At the DD-PBE0 on HSE06 geometries level, O_i-O_i in α-quartz silicon(IV) oxide (charge 0, spin 1, about C1 symmetry, nucleus: Si with 4 O at 1.60 to 1.62 Å, 2.82 Å from the atom with the most spin) (remark: the isotropic part lacks core polarization) shows a ²⁹Si isotropic hyperfine coupling constant of -0.51 MHz and a silicon-29 dipolar hyperfine coupling constant (A∥ − A_iso)/2 of -0.50 MHz.

According to DFT-HSE06, a Pt_Si center in β-trisilicon tetranitride (charge +1, spin 1/2, about Cs symmetry, nucleus: Si with 4 N at 1.71 to 1.74 Å, 3.15 Å from the atom with the most spin) (remark: the isotropic part lacks core polarization) has a ²⁹Si isotropic hyperfine coupling constant of -5.99 MHz and a silicon-29 dipolar hyperfine coupling constant (A∥ − A_iso)/2 of -1.60 MHz.

According to r²SCAN on HSE06 geometries, O_C-N_C in 4H-carborundum (P63mc) (4H polytype, charge 0, spin 1/2, on the hexagonal site of C and the quasi-cubic site of C, about Cs symmetry, nucleus: Si with 2 C at 1.87 Å and 1 Si at 2.47 Å, with the most spin) (remark: this charge is never the stable one; the isotropic part lacks core polarization) has a ²⁹Si isotropic hyperfine coupling constant of -719 MHz and a silicon-29 dipolar hyperfine coupling constant (A∥ − A_iso)/2 of -59.0 MHz.

According to r²SCAN on HSE06 geometries, a N_i center in elemental silicon (Si) (charge 0, spin 1/2, about Cs symmetry, nucleus: Si with 1 N at 1.73 Å and 3 Si at 2.29 to 2.65 Å, with the most spin) (remark: the isotropic part lacks core polarization) has a ²⁹Si isotropic hyperfine coupling constant of -196 MHz and a silicon-29 dipolar hyperfine coupling constant (A∥ − A_iso)/2 of -47.8 MHz.